DFT results

La₂O₂Br (I4/mmm)
functional: r2SCAN+rVV10
mean atomic volume: 22 Å³ per atom

fcc Pt (110)/tetragonal BaTiO₃ (100) junction, fit 3
functional: r2SCAN+rVV10
remark: this method failed a lab check: work of separation
work per unit area to separate the interface into two free surfaces: 1.67 J/m²

monolayer GeSe supported on TiS₂
functional: r2SCAN+rVV10 with HSE06 band edges
remark: this method failed a lab check: a barrier's change between two contacts, against spectra
Schottky barrier height for electrons: 1.81 eV
Schottky barrier height for holes: 0.0605 eV

RuAl (110) coating on LiYF₄ (112)
functional: r2SCAN+rVV10
remark: this method failed a lab check: a work of adhesion's change between two substrates
reversible work per unit area to separate the interface into two free surfaces: 0.510 J/m²
W_ad (capped at 2γ_metal): 0.506 J/m²
contact angle θ: 144 deg

Sr₂BeSi₂O₇ (C2/c), (021) surface plane
functional: DFT (r2SCAN)
γ_surf: 1.1 J/m²

RuAl (110) coating on TiN (110)
functional: r2SCAN+rVV10
reversible work per unit area to separate the interface into two free surfaces: 3.64 J/m²
W_ad (capped at 2γ_metal): 3.64 J/m²
contact angle θ: 69.8 deg
metal–substrate distance: 2.15 Å

bilayer with MoSSe on top of ZrSe₂
functional: r2SCAN+rVV10 with HSE06 band edges
CBO (top layer relative to the bottom layer): 1.22 eV

cubic RbI (100) on cubic K₂Se (110)
functional: r2SCAN+rVV10 with HSE06 band edges
VBO (film relative to the substrate): -1.25 eV
CBO (film relative to the substrate): 0.392 eV